Computed values

Task: estimate the r2SCAN meta-GGA result for a neutral Ge-on-Zn antisite in chalcopyrite ZnGeP2 [I-42d] (32-atom cell).
Answer: mean outward shift of the defect site's first shell of neighbours 0.013 Å and largest shift of a host atom 0.033 Å

Q: What does DFT-LDA give for the Te_P defect in Al3PAs2 [Imm2] (1 out of 5)?
A: The lattice constant a is 3.964 Å, the lattice constant b is 11.91 Å, the lattice constant c is 5.589 Å, the mean distance from the doped site to its 4 nearest neighbours is 2.664 Å and the change in volume per atom is 1.893 %.

Task: estimate the DFT-LDA result for Li2N2SO5 [C2].
Answer: mean distance from O to its nearest neighbour 1.249 Å and mean distance from S to its nearest neighbour 1.658 Å

Q: What does HSE06 hybrid DFT give for a (010)-oriented film of MgZn2O3 (≈15-Å-thick layer, film plane {110} in the underlying cubic frame)?
A: The electron affinity is 3.9 eV.

Task: estimate the DFT (PBE) result for pseudobrookite-type Ti3O5 (001) (slab thickness = 14.6 Å).
Answer: work function 2.9 eV

Task: estimate the DFT (PBEsol) result for the neutral v_Mg defect in Li11Mg [P-6m2] (48-atom cell, Li-rich growth conditions).
Answer: formation energy 0.7 eV

Task: estimate the DFT (PBE) result for VCoAg [Imm2] (remark: doubtful).
Answer: density of states within about 0.2 eV of the Fermi level 1.021 states/eV per atom, mean Fermi velocity 1.787 10⁵ m/s, shear modulus (Hill average) 37.41 GPa, Young's modulus (Hill average) 103.6 GPa, Poisson's ratio (Hill average) 0.384 and longitudinal speed of sound in a polycrystal 4.798 km/s

Task: estimate the r2SCAN meta-GGA result for ordered Ga0.75Al0.25As0.5P0.5 (010) [Cm] (slab thickness = 7.9 Å).
Answer: ionization potential 5.5 eV

In experiments on Ta2O5 (phase not stated), the electron affinity is 3.3 eV.
Task: estimate the r2SCAN meta-GGA result for Ta2O5 (010) [Cmmm] (slab thickness = 19.3 Å).
Answer: electron affinity 4.5 eV

Q: What does DFT-LDA give for rock-salt RbCl (001) [Fm-3m] (slab thickness = 19.6 Å) (remark: doubtful: it includes the strain energy of another functional's geometry)?
A: The surface energy is 0.2 J/m2.

Q: What does DFT (PBEsol) give for CoAg [P-6m2]?
A: The lattice constant a is 2.664 Å, the lattice constant c is 4.475 Å, the density is 10.07 g/cm³, the mean distance to the nearest neighbour is 2.664 Å and the shortest distance between two atoms is 2.664 Å.

Q: What does DFT (PBEsol) give for ordered W0.5Mo0.5GeSi [P4mm]?
A: The density of states within about 0.4 eV of the Fermi level is 0.190 states/eV per atom.

In the lab, Si0.5Ge0.5 (alloy, amorphous) shows an optical gap of 1.45 eV (film, hydrogenated a-Si,Ge:H, about 50 at.% Ge, glow discharge, Tauc plot).
Task: estimate the DFT (PBEsol) result for zinc-blende SiGe [F-43m].
Answer: theoretical band gap 0.5 eV

Q: What does PBE+D3(BJ) give for MgZn2S2Se [I-4m2]?
A: The theoretical smallest direct gap is 1.884 eV.

Task: estimate the r2SCAN meta-GGA result for the (110) surface of NaLiSiH6 [F-43m] (5.0 Å film).
Answer: surface energy 0.4 J/m2

Q: What does MACE-MPA-0 (machine-learned potential) give for ordered Hf0.25Zr0.5Ti0.25Si [Pm]?
A: The shear modulus (Hill average) is 101.7 GPa, the Young's modulus (Hill average) is 250.3 GPa and the Poisson's ratio (Hill average) is 0.231.

Task: estimate the HSE06 hybrid DFT result for a free-standing 2D crystal of ordered HfS1.5Se0.5.
Answer: theoretical widest gap near the Fermi level 1.768 eV and theoretical gap between filled and empty levels 1.768 eV

Task: estimate the PET-MAD-S 1.6 (machine-learned potential) result for the (110) surface of Li2MgCd [Fm-3m] (11.8 Å film).
Answer: surface energy 0.7 J/m2

Task: estimate the LDA (VWN) result for B32 LiCd (111) (slab thickness = 3.8 Å) (remark: doubtful).
Answer: density of states within about 0.2 eV of the Fermi level 0.297 states/eV per atom

Q: What does DFT-LDA give for WMo2 (001) [Fmmm] (slab thickness = 6.7 Å)?
A: The work function is 4.7 eV.

Q: What does DFT (PBEsol) give for Si3Ge2Sn (11-20) [P3m1] (H-capped slab of thickness 6.0 Å)?
A: The electron affinity is 3.3 eV.

Task: estimate the PBE+D3 result for ordered Ge0.5SiSn0.5C (11-20) [P3m1] (slab thickness = 5.3 Å).
Answer: surface energy 1.1 J/m2

Q: What does DFT (PBE) give for Mn2NiAuSb2 (11-20) [R3m] (slab thickness = 6.4 Å)?
A: The density of states within about 0.2 eV of the Fermi level is 0.497 states/eV per atom, the spin polarisation near the Fermi level is 7.91 % and the largest spin moment on one atom is 4.232 μB.

Q: What does HSE06 hybrid DFT give for the P_Se defect in ordered CdS0.75Se0.25 [P3m1] (with 25% phosphorus) (remark: doubtful: the k-mesh, or the interpolation on it, may be too coarse)?
A: The theoretical widest gap near the Fermi level is 1.414 eV, the net spin moment of the cell is 0.000 μB and the largest spin moment on one atom is 0.000 μB.

Q: What does DFT (PBE) give for the (010) surface of ScAlN2 [Pmmn] (6.5 Å film) (remark: doubtful: it includes the strain energy of another functional's geometry)?
A: The surface energy is 1.0 J/m2.

Task: estimate the MS2 result for the (101) surface of BaCu2As2 [I4/mmm] (11.8 Å film).
Answer: density of states within about 0.2 eV of the Fermi level 0.454 states/eV per atom

Q: What does SevenNet-0 (machine-learned potential) give for Ca substituting for Li (next to 2 Br and 4 Cl) in Li2ClBr [P4/mmm] (1 in 16)?
A: The substitution energy is -1.4 eV.

Task: estimate the r2SCAN meta-GGA result for the neutral Ge_Sn defect (next to 3 S and 3 Se) in a sheet of Sn2GeS2Se4 (27-atom simulation cell) (remark: doubtful).
Answer: ionization potential 6.0 eV

Task: estimate the DFT-LDA result for a (0001)-oriented film of Pb (approx. thickness 15 Å, Sn instead of the outermost Pb).
Answer: work function 4.2 eV

Q: What does rVV10 give for romarchite (SnO)?
A: The shear modulus (Hill average) is 22.15 GPa, the Young's modulus (Hill average) is 55.90 GPa, the elastic constant C11 is 89.58 GPa, the elastic constant C12 is 80.31 GPa, the elastic constant C13 is 16.26 GPa and the elastic constant C33 is 32.95 GPa.

Q: What does r2SCAN meta-GGA give for a (100)-oriented film of ordered Mg0.8Zn0.2O (parent-cubic {211} orientation, thickness of about 13 Å, with replacement of the outermost magnesium by tin)?
A: The ionization potential is 5.4 eV.

Task: estimate the r2SCAN meta-GGA result for Zr substituting for Ti (site 4 of 4) in Ti7CN6 [R-3m] (14.3% Zr).
Answer: density of states within about 0.4 eV of the Fermi level 0.370 states/eV per atom